First-principles data

## SrCd3O4 (Pm-3m), on the lattice of Cd3HgO4
r²SCAN results
mean NN distance: 2.374 Å
avg. NN distance at the Sr site (6 neighbors): 2.374 Å